1. K2CuVTe4 (No. 70), temperature: 300, carriers: electrons, doping: 19: AMSET in r2SCAN with spin-orbit coupling AMSET-calculated electron mobility μ_e at room temperature 8 cm² V⁻¹ s⁻¹, Seebeck coefficient calculated with AMSET at room temperature and an electron concentration of 10¹⁹ cm⁻³ -408 μV K⁻¹, n-type PF_max at room temperature calculated with AMSET 19.1 μW/(cm K²)
2. Lu6Y4Te15 (No. 12), temperature: 300, carriers: electrons, doping: 19: AMSET in r2SCAN with spin-orbit coupling AMSET-calculated electron mobility μ_e at room temperature 35 cm² V⁻¹ s⁻¹, Seebeck coefficient calculated with AMSET at room temperature and an electron concentration of 10¹⁹ cm⁻³ -317 μV K⁻¹, n-type PF_max at room temperature calculated with AMSET 16.9 μW/(cm K²)